First-principles data

Crystal & Symmetry & Case & Functional & Remark & Ionisation energy [eV] \\
\hline
CsPb2F5 & I4/mmm & (100) surface, 11.8 Å film & r2SCAN+rVV10 & doubtful: the cell's symmetry or starting geometry may have kept it from a lower structure & 5.2 \\
ZnAcPO (100) surface & P4/nmm & film thickness 10.2 Å & PBEsol & - & 3.8 \\
Cd₂RaP₂ (112̄0) surface & P3̄m1 & film thickness 8.8 Å & BEEF-vdW & - & 4.0 \\
AlBiTe₃ (010) surface & P2₁/m & film thickness 4.1 Å & r2SCAN & - & 5.6 \\
AlIn₂NP₂ (010) surface & Imm2 & film thickness 9.8 Å & HISS & - & 5.1 \\
SrHN (001) surface & Cmcm & film thickness 8.1 Å & HISS & - & 3.5 \\
Sn₂ZrS₄Se₂ & C2/m & 2D slab, 2 monolayers & r2SCAN+rVV10 & - & 6.6 \\
GaInAs₂ & - & (110) slab, about 8 Å thick, with phosphorus in place of the outermost arsenic & HISS+SOC & - & 5.8 \\
Rb2HOBr & P21/m & (010) surface, 4.4 Å film & HSE06 & - & 5.8 \\
SrGeN₂ (110) surface & I4̄2d & film thickness 6.0 Å & vdW-DF-cx & - & 3.5 \\
AlGa₂B₂As₅ (112̄0) surface & R3m & film thickness 7.5 Å & HSE06 & - & 5.5 \\
Cd₂SeTe (100) surface & P4/nmm & film thickness 4.2 Å & HSE06 & doubtful: this k-mesh is coarse for a metal & 5.2 \\